First-principles data

formula & system & method & remark & number of free holes per dopant atom \\
\hline
InAs (F-43m) with Sn on 6.25% of the As sites (1.1×10²¹ cm⁻³) & periodic array of neutral dopants, at the undoped r2SCAN+rVV10 lattice, no spin-orbit coupling & TASK on r²SCAN geometries & not checked against measurements & 1 \\